Simulation summary

compound; space group; system; theory; remark; result
MgO in the rock-salt structure with Ca occupying 2 of the 16 Mg sites in the cell; -; one quasi-random cell, stress-free, space group Fmmm, pseudocubic axes a ≤ b ≤ c; r2SCAN+rVV10; not checked against measurements; "a 4.275 Å; unit cell parameter b 4.275 Å; cell parameter along the c axis 4.276 Å; cell volume per formula unit 19.54 Å³; maximum angular distortion of the unit cell from 90° 0.2 deg"
V_Si near the interface of SiO2 on the polar faces of 4H-SiC; -; 0.7 Å into the 4H-SiC from interface 1, the Si face, (0001), of 4H-SiC against SiO2, at a site bonded to 3 C + 1 O; r2SCAN; "one site in one model; not converged with the cell's size; the same calculation in HSE06 missed its lab check"; disproportionation energy U_eff for 2 D^q → D^(q+1) + D^(q−1), q = -3 0.59 eV
amorphous InGaZnO4 with a low mass density of 5.24 g cm⁻³; -; "Ga atom (bonded to 4 O; 3.07 Å from the defect) at interstitial H (charge -1; as a hydroxyl; nearest metals In at 2.6 Å, In at 2.6 Å, Ga at 2.7 Å, Ga at 2.8 Å and In at 2.8 Å)"; LAK on r2SCAN geometries; "such values missed their lab check; a learned potential made the glass; metals trap two of the electrons, and in HSE06 such forms are almost never as stable as charge +1"; gallium-71 quadrupolar coupling C_Q 21.0 MHz
(31-42) twin boundary of MoP with the WC structure; -; -; r2SCAN; -; "d_min(Mo-Mo) 2.65 Å; shortest Mo–P interatomic distance 2.34 Å; d_min(P-P) 2.18 Å"
ordered Hf0.5Zr0.5O2; No. 4; Mg-for-Zr substitution, alloy with an ordered atomic arrangement; r2SCAN with HSE06 band edges; "the host's gap may be too narrow; the carriers probably lie mostly on the host's atoms"; "trap level E_t − E_v (0/2-) 1.25 eV; trap depth E_c − E_t (0/2-) 4.46 eV"
zinc blende AlN with Zn on 6.25% of the cation sites and W on 2.08% of the cation sites; -; stress-free, one quasi-random Al44Zn3WN48 cell; LDA; not checked against measurements; lattice constant a 4.362 Å
amorphous multicomponent oxide with In, Ga and Zn cations in a mole ratio of 1:1:2; -; O atom (neighbours Zn at 1.93 Å (which has 4 O), In at 2.05 Å (5 O), In at 2.17 Å (5 O)), quenched sample no. 2, free of defects, convolved with a 1 eV broadening function, energies calibrated on the observed peak of ZnO; r2SCAN with half a core hole; "such values missed their lab check; a learned potential made the glass"; "O K-edge onset energy (σ = 0.25 Mb) 531.19 eV; normalized first moment of the O K-edge XAS spectrum over 528–548 eV 538.40 eV; E_peak (O K-edge XAS, peak 1 of 3) 533.0 eV; photon energy of O K-edge absorption peak 2 of 3 537.7 eV; O K-edge absorption peak energy (3rd of 3 peaks) 546.7 eV"
polar orthorhombic (Pca21) HfO2 with 12.5% Ce on the cation sites, the dopants filling adjacent cation planes in turn, normal to the b axis; -; stress-free Hf28Ce4O64 supercell, uniform polarization switching through the Pbcm phase, oxygen passing through the cation planes; r2SCAN+rVV10; not checked against measurements; "energy barrier to polarisation reversal, ΔE_b 162.0 meV per formula unit; relative energy of the reversed state (initial state = 0, dopants not redistributed) -0.2 meV per formula unit; half the switched polarization along c 71.7 μC/cm²"
amorphous multicomponent oxide with In, Ga and Zn cations in a mole ratio of 4:1:1; -; O atom (bonded to 4 In at 2.12 to 2.40 Å), quenched structure 3, no defects; HSE06 on r2SCAN geometries; "such values missed their lab check; a learned potential made the glass"; nuclear quadrupole coupling constant C_Q of ¹⁷O 1.07 MHz
amorphous HfO2 with 6.7 OH per 100 Å² of surface; -; "reaction O-H* + HfCl4 → O-HfCl3* + HCl at a full inhibitor layer of butanethiol (bound by BuSH + OH* → C4H9S* + H2O; 3.3 per nm²), less one molecule per cell,, 1.19 nm² slab cell, gas phase at 10 Pa"; transition-state theory on rev-vdW-DF2//r2SCAN+rVV10; "not checked against measurements; an unconfirmed saddle; one patch of a glass that a learned potential made; with estimated vibrations"; "Arrhenius activation energy at 250 °C, relative to the adsorbed state 0.79 eV; common logarithm of the forward reaction rate coefficient (per second, from the adsorbed state) at 250 °C 5.5; log10 of the backward rate constant (s⁻¹) at 250 °C 10.1; log10 of the reaction probability at 250 °C 0.0"
IrF6 adsorbed on Al/Ir-terminated IrAl(110); -; -; RPBE//rev-vdW-DF2; "the same calculation in rev-vdW-DF2 missed its lab check on binding energies; the surface itself rearranges; some starts fell apart, so it may be short-lived"; "ΔG of adsorption at 200 °C and a pressure of 10 Pa, harmonic adsorbate model -1.29 eV; ΔG of adsorption at 300 °C and a pressure of 10 Pa, harmonic adsorbate model -1.03 eV; ΔG of adsorption at 400 °C and a pressure of 10 Pa, harmonic adsorbate model -0.77 eV"
CH2NH(ads) → CH2N(ads) + H(ads) on NiAl(110) with mixed Al/Ni termination; -; -; rev-vdW-DF2; this method missed its lab check; "activation energy from the adsorbed reactant 0.97 eV; transition-state energy referenced to the vapor-phase reactant -0.21 eV"
an extra Y atom in hydrogenated amorphous silicon carbonitride (SiCN:H) with 39% H; -; mean over cells' lowest sites; r2SCAN; "not checked against measurements; the glass is a bond-switching model"; "trap level E_t − E_v (3+/+) 0.18 eV; trap level E_t − E_v (+/0) 2.85 eV"
EtCOOH adsorbed on dried amorphous SiO2, with strained, exposed Si and 1.4 free OH per nm²; -; coverage 0.69 per nm², intact; HSE06-D3//r2SCAN+rVV10; "the same calculation in r2SCAN+rVV10 missed its lab check; one small patch, and a learned potential made the glass; the surface is metastable, as it has a lower form; at best metastable, as a reacted form is lower in r2SCAN+rVV10"; ΔE_ads (negative means binding) -1.60 eV
otherwise H-terminated Si(001)-(2×1); -; "reaction C2H5* → H* + C2H4(g) (β-hydride elimination; the group's β H atom goes to the Si atom that bore the alkyl) at the two atoms of one dimer (Si-C2H5 and Si-H), 2.36 nm² slab cell"; rev-vdW-DF2//r2SCAN+rVV10; not checked against measurements; "reaction energy to the separated products 1.53 eV; reaction energy to the adsorbed products, before desorption 1.39 eV; E_des (product) 0.14 eV"
a regular Si-Si bond near the interface of SiO2 on Si(001) (model 3); -; 1.6 Å into the Si from interface 1, total charge 0, reaction: Si-Si + HF → Si-F + H-Si; HISS; "one path at one site in one model; an end point may not be fully relaxed; not checked against measurements"; "initial-state energy relative to the isolated neutral site and gas-phase HF -0.02 eV; TS energy referenced to the separated reactants, neutral site and gas-phase HF 2.00 eV; final-state energy relative to the isolated neutral site and gas-phase HF -0.24 eV"